Simulation summary

* zincblende indium phosphide (F4̄3m), boron dopant on an indium site (BIn), 0 charge state, Td symmetry: r2SCAN B–P separation averaged over 4 neighbours of the defect's boron atom (64-site supercell, single-k-point sampling) 2.103 Å, total spin magnetic moment 0 μ_B